We ran PBEsol on r²SCAN geometries on the Mo_i defect in tetragonal Ti2CN in I41/amd (chemically ordered alloy) (remark: not checked against measurements) and found that its solution energy of Mo relative to bulk Mo is 9.73 eV.

When interstitial N in Rh in Fm-3m (most stable site, N next to 6 Rh, N taken from NH3 with release of H2) is calculated with PBEsol on rescaled r²SCAN geometries (remark: the same calculation in r2SCAN missed its lab check on heats of solution), the solution energy E_sol excluding zero-point energy is 2.77 eV and the solution energy E_sol with r²SCAN ZPE is 2.35 eV.

When the Ga_Ni defect in cubic NiAl (nickel monoaluminide) in Pm-3m is calculated with r²SCAN (remark: not checked against measurements), the dissolution energy of Ga with elemental bulk Ga and Ni as reference states is 1.82 eV.

We ran PBEsol on rescaled r²SCAN geometries on oxygen trapped by the nitrogen vacancy in hexagonal TaN (tantalum nitride) in P-62m (O neighboring 5 Ta, incl. N vacancy formation, μ_O from O2(g), μ_N from pure N) (remark: not checked against measurements) and found that its solution energy E_sol excluding zero-point energy is -0.49 eV and its solution energy E_sol with r²SCAN ZPE is -0.45 eV.

We ran r²SCAN+rVV10 on one Ar atom in reduced-density amorphous SiO2 (lowest-energy site in one cell, centered 3.39 Å from the nearest atom of the pristine glass, shortest contact Ar–O 3.40 Å) (remark: not checked against measurements; the glass is a bond-switching model) and found that its E(host + dissolved gas) − E(host) − E(free gas) is -0.22 eV and its zero-point energy correction to the solution energy is 0.01 eV.

We ran HSE06 on r²SCAN geometries on an Ru atom inserted into amorphous Si2N2O (q = 0, average of the lowest-energy sites of the cells) (remark: not checked against measurements; a learned potential made the glass; the guest binds to a flaw of the glass in some cells; the glass settled further in some cells) and found that its solution energy (atomic Ru reference) is -3.06 eV.

When B trapped at a vacancy of Al in TiAl3 in I4/mmm (the lowest of the inequivalent Al sites, B next to 4 Ti and 8 Al, including the vacancy's formation, B taken from α-rhombohedral B, removed Al referred to the pure element) is calculated with RPBE on rescaled r²SCAN geometries (remark: not checked against measurements), the solution energy E_sol excluding zero-point energy is 1.66 eV.

We ran PBEsol on r²SCAN geometries on an Mg atom inserted into amorphous Ta4N5 (initially placed in the largest voids and relaxed, averaged over sites) (remark: not checked against measurements; a learned potential made the glass; the glass settled further at some sites) and found that its solution energy relative to bulk Mg is -0.56 eV.

When fluorine trapped by the titanium vacancy in tetragonal TiAlN2 in I41/amd (F next to 2 Ti and 5 N and 1 Al, one Al atom moved from its own site to a site of Ti, including the vacancy's formation, F taken from HF with release of H2, removed Ti referred to the pure element) is calculated with r²SCAN+rVV10 on rescaled r²SCAN geometries (remark: not checked against measurements), the solution energy E_sol excluding zero-point energy is 5.45 eV and the solution energy E_sol with r²SCAN ZPE is 5.41 eV.

We ran rev-vdW-DF2 on r²SCAN+rVV10 geometries on one H2 molecule in a-SiO2 with OH:Si = 1:6 (Si36O75H6 cell) (lowest-energy site in one cell, centered 3.14 Å from the nearest atom of the pristine glass, shortest contact H–O 2.93 Å) (remark: not checked against measurements; the glass is a bond-switching model) and found that its E(host + dissolved gas) − E(host) − E(free gas) is -0.14 eV.

When one extra In atom in amorphous SiC:H containing 42% H (charge state q = +1, electron chemical potential at midgap, average over the cells' most stable sites) is calculated with DD-PBE0 on r²SCAN geometries (remark: not checked against measurements; the glass is a bond-switching model), the solution energy (atomic In reference) is -0.20 eV.

We ran HSE06 on r²SCAN geometries on an extra Li atom in amorphous MgAl2O4 (charge +1, Fermi level at mid-gap, mean over cells' lowest sites) (remark: not checked against measurements; a learned potential made the glass) and found that its solution energy (atomic Li reference) is -3.78 eV.

When the Ni_N defect in tetragonal Ta4N3 in I4/mmm (ordered alloy, lowest-energy inequivalent site, rich limits from the pure elements or spontaneous vacancy formation, competing phases ignored) is calculated with RPBE on r²SCAN geometries (remark: not checked against measurements), the E_sol(Ni), Ta-rich, μ_Ni = E_bulk(Ni) is 2.71 eV and the E_sol(Ni), N-rich, μ_Ni = E_bulk(Ni) is 2.82 eV.

When the Ag_Al defect in cubic Al3Sc (scandium trialuminide) in Pm-3m (element-rich limits at μi = μi(pure element) or where a vacancy formation energy reaches zero, other compounds neglected) is calculated with RPBE on r²SCAN geometries (remark: not checked against measurements), the E_sol(Ag), Al-rich, μ_Ag = E_bulk(Ag) is 0.09 eV and the E_sol(Ag), Sc-rich, μ_Ag = E_bulk(Ag) is -0.49 eV.

We ran r²SCAN+rVV10 on one CH4 molecule in porous organosilica glass (SiCOH) with Me/Si = 2/3 (simulation cell: Si27C18O45H54) (at one cell's lowest site, centred 2.9 Å from the nearest atom of the undisturbed glass, closest contacts H to H 2.53 Å and H to H 2.57 Å) (remark: not checked against measurements; the glass is a bond-switching model) and found that its E(host + dissolved gas) − E(host) − E(free gas) is -0.27 eV and its zero-point energy correction to the solution energy is 0.04 eV.

When nitrogen trapped by the tantalum vacancy in cubic TaC (tantalum carbide) in Fm-3m (5-fold Ta-coordinated N, matrix C moved away from the lattice positions, vacancy E_f included, relative to N in N2(g) and removed Ta in its elemental phase) is calculated with r²SCAN (remark: not checked against measurements), the solution energy E_sol excluding zero-point energy is 4.60 eV and the solution energy E_sol including zero-point energy is 4.61 eV.